Simulation summary

Formula	Space group	Case	Theory	Result
TiIrGe	P-6m2	neutral C interstitial, 36-atom cell	DFT-r2SCAN	density of states within about 0.4 eV of the Fermi level 0.542 states/eV per atom
Hf4AlC2Se	P-6m2	(11-20) surface, 6.6 Å film	HISS	computed band gap 0.00 eV
Ag8Ge(100) surface	No. 139	8.6 Å film	DFT (LDA)	work function 4.72 eV
GaAl2P2As	I-4m2	-	DFT-r2SCAN	computed widest gap near the Fermi level 1.857 eV; computed gap between filled and empty levels 1.857 eV